Q: What does PBEsol on HSE06 geometries give for Ni on Hf's site in monoclinic HfO2 (space group P21/c) (charge +1, spin 1/2, about C1 symmetry, nucleus: Ni with 6 O at 1.84 to 2.06 Å, part of the defect, 1.95 Å from the atom with the most spin) (remark: not checked against measurements; a lower, rearranged state exists; the ground state is unsure; the sign means little, as η is near 1)?
A: The quadrupole coupling eQVzz/h of ⁶¹Ni is -10.6 MHz.

Task: estimate the PBEsol on HSE06 geometries result for nickel in an interstitial position adjacent to a substitutional aluminum dopant in c-silicon (charge 0, spin 1/2, about Cs symmetry, nucleus: Ni with 5 Si at 2.31 to 2.38 Å and 1 Al at 2.36 Å, part of the defect and with the most spin) (remark: not checked against measurements; rough, as it's sensitive to the k-mesh).
Answer: quadrupole coupling eQVzz/h of ⁶¹Ni 3.71 MHz

Task: estimate the DD-PBE0 on HSE06 geometries result for a nickel substitutional on silicon in 4H-silicon carbide (4H polytype, charge -1, spin 3/2, on the hexagonal site of Si, about C3v symmetry, nucleus: Ni with 4 C at 1.97 to 1.99 Å, part of the defect and with the most spin) (remark: not checked against measurements).
Answer: quadrupole coupling eQVzz/h of ⁶¹Ni 1.23 MHz

Q: What does HSE give for nickel in an interstitial position in wurtzite gallium nitride (charge +1, spin 1/2, about Cs symmetry, nucleus: Ni with 3 N at 1.92 to 1.98 Å and 6 Ga at 2.31 to 2.46 Å, part of the defect and with the most spin) (remark: not checked against measurements)?
A: The quadrupole coupling eQVzz/h of ⁶¹Ni is -58.7 MHz and the field-gradient asymmetry η is 0.05.